Computed values

amorphous-phase InGaZnO4, reaction Ga-O + H2 → Ga-H + H-O of one molecule with one Ga-O bond, at one 1.84 Å bond picked for a low product, with the attacked Ga bonded to 4 O, and the leaving O to 2 Ga and 1 Zn at angles of 89° and 96° to the bond, in the product by r2SCAN+rVV10 (remark: a learned potential made the glass; other bonds change too; reducing the cations instead may be far more favourable) -> q_Bader(attacked Ga) 1.66 e, net Bader charge on the departing O -1.32 e, QTAIM charge of the molecule's attacking H atom -0.35 e, Bader charge of the transferred hydrogen 0.63 e